| Crystal | Case | Method | Remark | Initial-state energy relative to the neutral site and a free H atom [eV] |
|---|---|---|---|---|
| O vacancy near the SiO2/polar-Al0.25Ga0.75N interfaces | 5.9 Å into the amorphous SiO2 from interface 1, the metal face, (0001), of Al0.25Ga0.75N against SiO2, total charge 0, reaction: among the atoms of Si-Si + a free H atom, a step that forms Si-H | RPBE | one path at one site in one model; the start was held apart, and is no minimum; not checked against measurements | 0.29 |